Simulation summary

Within r2SCAN, trigonal Ga5Co6Cr in P-3m1 is found to have a formation energy of -0.14 eV/atom. orthorhombic SnSrO2 in Pmmn was studied in r2SCAN+rVV10, where its formation energy equals -2.19 eV/atom. Within r2SCAN+U, monoclinic MnTi2O10P2 in P2_1/c is found to have a calculated band gap of 2.35 eV. Within HSE06, Cu2CdSiSe3S in Pmn21 is found to have a formation energy of -0.56 eV/atom.